reaction ZrHCpCl2* + H* → ZrCpCl2* + H2* on Al-terminated D023-ZrAl3(110) by rev-vdW-DF2 => Zr–H distance in the transition state, breaking bond 2.87 Å, TS distance of the nascent H–H bond 0.98 Å, imaginary frequency of the transition state (magnitude, rigid slab) 745 cm-1, q_Bader(ads) at the TS -1.01 e, ZPE(TS) − ZPE(reactant state) -0.09 eV